formula; space group; case; functional; remark; result
Zn8SeTe7; Pmm2; -; r2SCAN meta-GGA; -; "lattice parameter a 4.287 angstrom; lattice constant b 8.577 angstrom; cell length c 12.09 angstrom; mass per unit volume 5.586 g/cm^3; avg. NN distance r_NN 2.598 angstrom; shortest Zn–neighbor distance in the first coordination shell 2.492 angstrom"
Au8Ag3; C2/m; (001) plane strained biaxially by +3%; r2SCAN meta-GGA; -; "lattice parameter a 9.520 angstrom; lattice constant b 4.222 angstrom; cell length c 9.957 angstrom; mass per unit volume 16.20 g/cm^3; avg. NN distance r_NN 2.855 angstrom; shortest Ag–neighbor distance in the first coordination shell 2.861 angstrom"
KAlTe2; I4/mcm; -; r2SCAN meta-GGA; -; "Voigt–Reuss–Hill shear modulus 13.93 GPa; Young's modulus E in the Hill approximation 34.27 GPa; energy per atom referenced to the C2/c structure -14.40 meV atom⁻¹; Poisson's ratio from the Hill-averaged bulk and shear moduli 0.230; longitudinal wave velocity of the polycrystalline aggregate 3.123 km/s"
Y3In3ZrTe8; R-3m; -; r2SCAN meta-GGA; -; "Voigt–Reuss–Hill shear modulus 20.26 GPa; Young's modulus E in the Hill approximation 48.59 GPa; elastic tensor component C11 58.42 GPa; elastic tensor component C12 13.39 GPa; elastic tensor component C13 14.40 GPa; elastic tensor component C33 43.21 GPa"
W6Os7; R-3m; -; HSE06 hybrid DFT; doubtful: it includes the strain energy of another functional's geometry; E_form 0.25 eV/atom
BI3; P63/m; under an applied pressure of 2 GPa; r2SCAN+D3(BJ); -; conduction-band effective mass 1.06 m_0
Na2LiSbS4; I-4; -; GGA-PBEsol; doubtful; orientationally averaged effective hole mass (harmonic average) 1.415 m_0
COTe; R3m; under an applied pressure of 0.5 GPa; HSE06+D3; -; (V − V_0)/V_0 -9.370 %
Cd3SnTe4; Pm-3m; sheared by +1.5% between the [110] and [001] axes; r2SCAN meta-GGA; -; "avg. NN distance r_NN 3.071 angstrom; shortest Cd–neighbor distance in the first coordination shell 3.071 angstrom; longest Cd–neighbour distance in the first coordination sphere 3.071 angstrom"
Sb4S3Se2Te; P3m1; -; HSEsol; -; calculated lowest direct band-gap energy E_dir 0.655 eV
Co2CuIn4; C2/m; -; PET-OMat-S (machine-learned potential); doubtful: it relaxed to a cell whose proportions differ from the given one's by over 8%; E_form 0.20 eV/atom
Be3PbS4; P-43m; -; r2SCAN meta-GGA; -; frequency of the lowest Γ-point optical mode (negative values denote imaginary frequencies) 95.21 1/cm
Pb2STe; R-3m; -; RPA@r2SCAN; -; energy per atom referenced to the P4/mmm structure -75.33 meV atom⁻¹
MgTl2HfTe4; P4/nbm; -; TM; -; calculated bandgap 1.37 eV
PuSb; Fm-3m; -; MACE-MPA-0 (machine-learned potential); -; "longitudinal wave velocity of the polycrystalline aggregate 2.857 km/s; polycrystalline shear wave velocity 1.572 km/s; elastic-constant Debye temperature T_D 166.0 K"
Sn6Ge7Pb3; Pm; -; r2SCAN meta-GGA; -; "shortest Sn–neighbor distance in the first coordination shell 2.616 angstrom; longest Sn–neighbour distance in the first coordination sphere 2.862 angstrom"